DFT results

r²SCAN+rVV10 run on pristine Ru(0001), reaction CoCp(CO)2 → Co(C5H5)(CO)* + CO* (CoCp(CO)2 = dicarbonyl(cyclopentadienyl)cobalt) at a full inhibitor layer of (dimethylamino)trimethylsilane (bound by SiMe3(NMe2) → SiC5H14N* + ½ H2; 1.9 per nm²), less one molecule per cell,, in-plane cell area 1.57 nm² finished: interatomic distance between the reacting cobalt and carbon atoms at the transition state = 2.21 Å, interatomic distance between the reacting cobalt and ruthenium atoms at the transition state = 2.53 Å, interatomic distance between the reacting carbon and ruthenium atoms at the transition state = 1.88 Å